DFT results

We ran RPBE//r²SCAN+rVV10 on the reaction Al* + 3 F* + 3 H2(g) → Al vacancy + AlH3(g) + 3 HF(g) at a top Al atom (originally bonded to 5 F) on amorphous AlF<sub>3</sub> model (1.39 nm² surface cell) (remark: r2SCAN+rVV10 missed its lab check on which materials etch; one site of one small amorphous model) and found that its overall reaction energy per atom removed is 7.23 eV.

When the reaction Hf* + 4 F* + HI(g) → Hf vacancy + HfF3I(g) + HF(g) at a top Hf atom (originally bonded to already come out onto the surface, 6.3 Å from its site, and has 6 F) on fluorinated m-HfO<sub>2</sub>(-111) with 18.3 F/nm² (reconstructed surface, 1.31 nm² cell) is calculated with ωB97M-V//r²SCAN+rVV10 (remark: r2SCAN+rVV10 missed its lab check on which materials etch; the surface has many rebuilt forms, and lower ones may exist; the surface is metastable, as it has a lower form), the overall reaction energy per atom removed is 3.27 eV.

When the reaction Al* + 3 F* + SiBr4(g) → Al vacancy + AlF2Br(g) + SiFBr3(g) at a top Al atom (originally bonded to 3 F and 3 O) on fluorinated α-Al<sub>2</sub>O<sub>3</sub> (0001) surface with an F coverage of 10.2 nm⁻² (reconstructed surface, 1.37 nm² cell) is calculated with r²SCAN+rVV10 (remark: this method missed its lab check on which materials etch; the starting site has a lower form; the surface has many rebuilt forms, and lower ones may exist), the overall reaction energy per atom removed is 4.39 eV.